Computed values

Compound; Symmetry; Case; Functional; Remark; Result
amorphous In-Ga oxide (In:Ga = 1:1); -; "Ga atom (neighbours O at 1.82, 1.85 and 1.91 Å; H at 1.60 Å; nearest metal In at 2.94 Å; 1.6 Å from the defect) at an O vacancy holding one H (charge 0; as H on metal; the missing O was bonded to 1 In and 2 Ga; nearest metals Ga at 2.0 Å, Ga at 2.3 Å, In at 2.4 Å, In at 2.7 Å and In at 3.5 Å)"; LAK on r²SCAN geometries; "not checked against measurements; a learned potential made the glass; the isotropic part lacks core polarization; this form is never the stable one in HSE06"; "a_iso for ⁶⁹Ga 139 MHz; ⁶⁹Ga principal hyperfine coupling (smallest in magnitude) 131 MHz; intermediate-magnitude principal value of the ⁶⁹Ga hyperfine tensor 132 MHz; ⁶⁹Ga hyperfine principal value (largest in magnitude) 155 MHz"
stibnite antimony(III) sulfide; -; As at an interstitial site; r²SCAN+rVV10 with HSE06 band edges; a lower state may be missing; "0–0 transition energy for electron capture starting from charge state 0 1.00 eV; relaxation energy for electron capture in charge state 0 0.67 eV"
HZO; Pc, monoclinic; W–C defect pair (W_Hf–C_O), polar orthorhombic phase, alternating Hf/Zr (001) layers, charge state 0, O site coordinated by 2 Hf (2.04–2.13 Å) and 1 Zr (2.17 Å); DFT-r2SCAN; such values missed their lab check, which had only other elements; "initial-state Zr 3d core-level binding energy shift relative to the pristine crystal for an atom 2.9 Å from the defect center -0.20 eV; initial-state Zr 3d core-level binding energy shift relative to the pristine crystal for an atom 3.4 Å from the defect center 0.16 eV"
In–N bond oxidation in In(OH)2(H2O)-NH2 (InN cluster model) by aqueous Br2; -; with 3 extra water molecules treated explicitly, 1 mol L⁻¹ etchant, oxidation via a multistep mechanism; LC-ωPBE-D3(BJ)/SMD//B3LYP-D4; "this method missed its lab check; includes the metal's uptake of water; the metal may hold too few waters"; "G(reactant complex) − G(separated reactants) at 25 °C 25.3 kJ mol⁻¹; Gibbs energy of the first intermediate relative to the separated reactants, with the bond whole and no new group other than water on the metal, 25 °C 1.3 kJ mol⁻¹; Gibbs energy of the third transition state relative to the separated reactants (In-Br forms and In-O breaks, 25 °C) 1.2 kJ/mol; ΔG‡ of TS4 (In–N bond scission) measured from the separated reactants at 25 °C -14.8 kJ mol⁻¹"
single Cs atom on free-standing monolayer 1H-MoSe2 with a V_MoSe6 vacancy complex (one Mo and its six Se neighbours missing); -; adsorption geometry, 74-atom sheet under periodic boundary conditions; r²SCAN+rVV10; -; "highest occupied eigenvalue aligned to the electrostatic vacuum potential on the atom's side -4.92 eV; LUMO energy relative to the vacuum level on the atom's side -4.67 eV"
bixbyite In2O3; Ia-3; Ga on In's site next to N on O's site, charge +2, spin 1/2, on the In site with 6 O at a mean 2.19 Å, about C1 symmetry, nucleus: N with 1 O at 1.36 Å, 1 Ga at 1.92 Å and 1 In at 2.54 Å, part of the defect and with the most spin; DFT-HSE06; -; "smallest-magnitude principal value of the ¹⁴N hyperfine tensor -3.07 MHz; ¹⁴N A-tensor eigenvalue of intermediate magnitude -6.33 MHz; A(¹⁴N) principal value (largest in magnitude) 103 MHz; core-polarization contribution to the ¹⁴N isotropic hyperfine coupling constant -36.3 MHz"
Cu(CF3C(O)CC(CF3)O) adsorbed on Al/Cu-terminated η2-CuAl(001) (axes b < c < a); -; -; optB88-vdW//rev-vdW-DF2; the same calculation in rev-vdW-DF2 missed its lab check; formation energy (reference states: Cu(s), H2O(g), CH4(g), HF(g), H2(g)) 7.79 eV
amorphous InZnO_x (In/Zn = 1/5); -; "Zn atom (bonded to 4 O; 3.44 Å from the defect) at interstitial H (charge +1; as a hydroxyl; nearest metals Zn at 2.4 Å, Zn at 2.4 Å, Zn at 2.5 Å, In at 2.7 Å and Zn at 2.7 Å)"; LAK on r²SCAN geometries; "such values missed their lab check; a learned potential made the glass"; ⁶⁷Zn quadrupole coupling constant (C_Q) -15.1 MHz
zinc-blende BP; F-43m; Re on B's site; DFT-r2SCAN; the spin is unsure; "no. of unpaired e⁻ (charge +1) 1; no. of unpaired e⁻ (charge 0) 0.0; on-site magnetic moment of Re in the +1 charge state, integrated over the PAW sphere 0.74 μ_B"
the reaction Ti(CH3)Cl2* → Ti(CH3)Cl* + Cl* on Si-terminated C49-TiSi2(021) (axes a < c < b); -; -; harmonic transition-state theory on optB88-vdW//rev-vdW-DF2; "the same calculation in rev-vdW-DF2 missed its lab check on barriers; the surface itself rearranges; the saddle has no imaginary mode on a rigid slab; the barrier may be far too high, as the path may not begin at the reactant's lowest pose; the saddle is mainly another motion than the bond's breaking"; "log10 of the forward rate constant in s⁻¹ at 200 °C 6.1; log10 of the forward rate constant in s⁻¹ at 300 °C 7.2; log10 of the forward rate constant in s⁻¹ at 400 °C 8.0"
the reaction H2O* + O* → 2 OH* on Rh(211) precovered with 7.5 O per nm²; -; 1.07 nm² cell; r²SCAN+rVV10//rev-vdW-DF2; "the same calculation in rev-vdW-DF2 missed its lab check on clean surfaces' barriers; the layer rearranges into a higher form than its reference, and a lower one may exist; the slab's lower magnetic state isn't used"; "reaction barrier referenced to the separately adsorbed reactants 0.16 eV; reverse activation barrier from the separately adsorbed products 1.01 eV; E_TS(covered) − E_TS(clean), both relative to the gas phase 1.26 eV"
platinum silicide; Pnma, orthorhombic; isostructural with MnP, axes chosen so that b < a < c, pulled parallel to [010], only the axial stress nonzero; DFT-r2SCAN; in r2SCAN the structure is unstable, or nearly so, even before it's strained; "relative change in volume ΔV/V_0 under 1% tensile strain 0.3 %; relative change in volume ΔV/V_0 under 2.5% tensile strain 0.8 %; relative change in volume ΔV/V_0 under 5% tensile strain 1.6 %; relative change in volume ΔV/V_0 under 7.5% tensile strain 2.5 %; relative change in volume ΔV/V_0 under 10% tensile strain 3.4 %; relative change in volume ΔV/V_0 under 12.5% tensile strain 4.2 %"
SiH2I2 + Al(C2H5)3 → SiH2ICH2CH3 + Al(C2H5)2I ligand-exchange transition state in the gas phase; -; on the singlet potential energy surface; ωB97X-D3(BJ); -; "d(Al–I) of the forming bond 2.61 angstrom; Mayer bond order between the bond-forming Al and I atoms 0.65"
(-111)-oriented monoclinic HfO2 with a hydroxylated surface holding 2.3 terminal OH, 2.3 bridged OH and 2.3 H2O per square nanometre; -; "C atom (bonded to H and 2 C; one of 3 alike) of intact adsorbed pyridine, at a coverage of 0.76/nm²"; HSE06 ΔSCF on r²SCAN+rVV10 geometries; not checked against measurements; core-level C 1s binding-energy shift relative to C bonded to H and 2 C in gaseous pyridine, a mean over 3 such atoms -0.13 eV
a free-standing (100) film of 6 cation layers cut from rutile (P42/mnm) TiO2; -; 2×2 cell, with 5 HF taken up on each face per 54 Å² cell; r²SCAN+rVV10; not checked against measurements; "⟨M–O⟩ bond length of 3-coordinated surface O atoms 1.96 angstrom; mean net Bader charge of surface O coordinated to 3 metal atoms -1.17 e; mean metal–ligand bond length of surface H2O species attached to 1 metal centre 2.13 angstrom; average Bader charge of surface H2O bonded to 1 cation 0.07 e; mean q_Bader of OH3 at the surface (cation coordination number 0) 0.81 e"
amorphous In-Ga-Zn oxide (In:Ga:Zn = 4:1:1); -; "In atom (neighbours O at 2.10, 2.13, 2.14 and 2.18 Å; H at 1.92 Å; nearest metal In at 3.16 Å; 1.92 Å from the defect) at an O vacancy holding one H (charge +1; as H on metal; the missing O was bonded to 3 In and 1 Zn; nearest metals In at 2.2 Å, In at 2.3 Å, Zn at 2.5 Å, In at 2.6 Å and Ga at 3.3 Å)"; DFT-r2SCAN; "not checked against measurements; a learned potential made the glass; without the cell's charged background, about 0.2 eV higher per unit of positive charge; with the core hole its sign may differ"; "initial-state In 1s core-level binding energy shift relative to the In average in the defect-free film 0.47 eV; initial-state In 1s core-level shift (CLS) from the same atom's binding energy in the pristine structure 0.22 eV"